Simulation summary

Within BEEF-vdW, $\mathrm{Mg_{Ti}}$ in CoTiSi (space group No. 189) (doped with 11.1% magnesium) is found to have a reflectance at 589 nm of 55.01 %, an optical constant n at 589 nm of 3.388, an extinction coefficient at 589 nm of 3.297, an optical constant n at 193 nm of 1.836 and an extinction coefficient at 193 nm of 1.996.